{"compound": "trigonal Bi₃Te₂Se", "space_group": "P3m1", "system": "under biaxial strain of -1% in the (0001) plane", "method": "PBE+D3(BJ)", "volume per atom [Å³/atom]": 31.7}
{"compound": "Sc8AlGaN10", "space_group": "R-3m", "method": "PBE", "ΔEf [eV per atom]": -1.61}